When 27H-SiC is calculated with r2SCAN, the clamped-ion permittivity ε∞ computed with the r2SCAN functional is 6.69. When SiC (α) is measured, the electronic permittivity is 6.7 (from n squared).
We ran r2SCAN+D4 on orthorhombic TiO4Te in Pnma, orthorhombic and found that its E_form is -2.21 eV atom⁻¹.